| Formula | Case | Functional | Final-state length of the newly formed Si–Cl bond [angstrom] | Final-state length of the newly formed Si–H bond [angstrom] |
|---|---|---|---|---|
| Si(100)-(2×1), with one F on each dimer atom | etch step (*Si)2(*SiF)SiF + HCl(g) → (*Si)2SiClF + *SiHF (HCl breaking the Si-Si dimer bond), 1.18 nm² cell | r2SCAN+rVV10 | 2.04 | 1.47 |